[rev-vdW-DF2] pristine Ru(0001), ordered monolayer of the alcohol C8H18O (R-OH → RO* + ½ H2, R = octyl), molecular coverage 4.54 nm⁻², 2 per periodic cell (remark: this kind of calculation missed its lab check): monolayer thickness d between the uppermost atoms of the uncoated substrate and of the molecules, neglecting H = 9.7 angstrom
[rev-vdW-DF2] bare (101) surface of anatase TiO₂, ordered monolayer of the thiol C12H26S (R-SH → RS* + H*, R = dodecyl, H* on a surface anion), molecular coverage 2.58 nm⁻², 1 per periodic cell (remark: this kind of calculation missed its lab check; protons moved, so the layer isn't quite the equation's product): monolayer thickness d between the uppermost atoms of the uncoated substrate and of the molecules, neglecting H = 8.6 angstrom
[rev-vdW-DF2] bare (001)-oriented monoclinic WO₃ surface, ordered monolayer of the phosphonic acid C12H11O3P (R-PO(OH)2 → RPO3H* + H*, R = biphenyl-4-yl, H* on a surface anion), molecular coverage 1.84 nm⁻², 1 per periodic cell (remark: this kind of calculation missed its lab check; protons moved, so the layer isn't quite the equation's product): monolayer thickness d between the uppermost atoms of the uncoated substrate and of the molecules, neglecting H = 4.8 angstrom
[rev-vdW-DF2] bare Cu(100), ordered monolayer of the sulfonic acid C12H26O3S (R-SO3H → RSO3* + ½ H2, R = dodecyl), 5.26 molecules per nm², 2 per cell (remark: this kind of calculation missed its lab check): monolayer thickness d between the uppermost atoms of the uncoated substrate and of the molecules, neglecting H = 16.3 angstrom
[rev-vdW-DF2] bare α-Al2O3(0001), ordered monolayer of the carboxylic acid C7H6O2 (R-COOH → RCOO* + H*, R = phenyl, H* on a surface anion), 5.11 molecules per nm², 2 per cell (remark: this kind of calculation missed its lab check): monolayer thickness d between the uppermost atoms of the uncoated substrate and of the molecules, neglecting H = 7.1 angstrom
[rev-vdW-DF2] pristine W(110), ordered monolayer of the alkyne C8H6 (R-C≡CH → RCC* + ½ H2, R = phenyl), molecular coverage 4.72 nm⁻², 2 per periodic cell (remark: this kind of calculation missed its lab check): monolayer thickness d between the uppermost atoms of the uncoated substrate and of the molecules, neglecting H = 5.9 angstrom
[rev-vdW-DF2] pristine Mo(110), ordered monolayer of the thiol C11H22S (R-SH → RS* + ½ H2, R = undec-10-enyl), molecular coverage 3.58 nm⁻², 1 per periodic cell (remark: this kind of calculation missed its lab check): monolayer thickness d between the uppermost atoms of the uncoated substrate and of the molecules, neglecting H = 11.3 angstrom